DFT results

Compound; Space group; Case; Method; Remark; Result; observed
ZrNb2C2; R-3m; double counting: fixed, bands: pbesol, kelvin: 600; PBEsol+DMFT at 600 K with a fixed double counting; -; magnetic-ion contribution to the states at the poorer edge of the DMFT gap (0 if there is no gap or a wide band sets it) 0.00 %; -
Mn2V3O8; C2/m; -; HSE06 hybrid DFT; -; "maximum local moment m_max 4.17 μB; magnetisation μ0M 0.00 T; energy of the lowest non-ferromagnetic order relative to the ferromagnetic state -8 meV per magnetic atom"; -
NbP; I41md; (105) surface; r2SCAN meta-GGA; -; surface energy per unit area 2.34 J/m²; -
BaAg3F6; Cmmm; -; HSE06 hybrid DFT; -; calculated minimum direct energy gap 1.25 eV; -
Ca5P8; C2/m; (131) surface; r2SCAN meta-GGA; -; ionization potential 4.37 eV; -
intermetallic Rb3AuSn4; Pmmn, No. 59; -; r2SCAN meta-GGA; -; atomic volume 39.8 Å^3/atom; -
L10 iron platinum; -; -; r2SCAN meta-GGA; -; "elastic shear modulus 89 GPa; E 234 GPa"; -
MnNbOF5·4H2O; P21; -; derived from the RPA on the spins' coupling (on r2SCAN+U's orbitals); too small to rank the orders; ΔE_RPA = E(FM) − E(lowest antiparallel order) -0.2 meV per magnetic atom; -
Ca4N2ClF; R-3m, No. 166; -; HSE06 hybrid DFT; -; calculated Eg 3.32 eV; -
magnesium cadmium telluride MgCd2Te3; Cc, No. 9; -; r2SCAN+rVV10; -; "crystal density 5.12 g/cm3; energy relative to the most stable decomposition products 2 meV/atom; cohesive energy of the solid 2.68 eV per atom"; -
TiNiSi-type MnNiSi; -; -; r2SCAN meta-GGA; -; "crystal density 6.56 g/cm3; energy relative to the most stable decomposition products -70 meV/atom; cohesive energy of the solid 4.71 eV per atom; DOS at EF 0.24 per eV per atom"; -
Ba10Gd3Y2Cu15O35; Pmmm, No. 47; -; r2SCAN meta-GGA; -; "crystal density 6.79 g/cm3; energy relative to the most stable decomposition products 8 meV/atom; cohesive energy of the solid 5.10 eV per atom; DOS at EF 0.18 per eV per atom"; -
InGeSe3; R-3; -; r2SCAN+rVV10; -; net spin moment 0.00 μB/atom; -
LaRhPdGe2; P4/nmm; (111) surface; r2SCAN meta-GGA; -; workfunction 3.57 eV; -
CoTe2O5; Pnma; -; r2SCAN+U; -; net spin moment 0.00 μB/atom; -
scheelite-type potassium periodate; -; -; r2SCAN meta-GGA; -; B0 26 GPa; -
ZnSb2O6; P42/mnm; -; r2SCAN meta-GGA; -; B0 197 GPa; -
MgTe; F-43m; -; AFQMC on cohesion (with the RPA's size correction); -; "atomisation energy per atom calculated with AFQMC 3.06 eV per atom; correlation share of E_coh 32.1 %"; MgTe (phase not stated): cohesive energy = 571 kJ/mol (heats of formation)
V3Ru4Si; R-3m; (11-26) surface; r2SCAN meta-GGA; -; surface energy per unit area 2.81 J/m²; -
intermetallic LaNi; Cmcm, No. 63; -; r2SCAN meta-GGA; -; atomic volume 22.8 Å^3/atom; -
Li2Fe(CO3)2; P21/c, No. 14; -; HSE06 hybrid DFT; -; calculated minimum direct energy gap 4.27 eV; -
La6WO12; R-3; -; HSE06 hybrid DFT; -; "calculated minimum direct energy gap 4.75 eV; crystal density 6.64 g/cm3; energy relative to the most stable decomposition products -7 meV/atom"; -
Ba4OF6; P42/nmc, No. 137; -; HSE06 hybrid DFT; -; calculated minimum direct energy gap 5.03 eV; -
Sc2SbO; Pmmn, No. 59; -; the RPA on formation and cohesion (on r2SCAN's orbitals); -; "RPA cohesive energy 5.38 eV per atom; RPA energy of formation ΔEf -2.11 eV per atom"; -